First-principles data

compound & case & theory & remark & E$_{seg}$^FS, solute from a bulk substitutional site in Cu to the Cu fracture surface (negative = binding) [eV] \\
\hline
Li at the Cu(111)/TiN(111) coincidence interface with N-terminated TiN & one solute atom per 0.66 nm², matched at 4:3 surface cells, rotated by 30°, TiN strained by -2.4% and -2.4% & DFT (r2SCAN) & not checked against measurements; an idealized interface, with no sites tried inside the TiN & -0.80 \\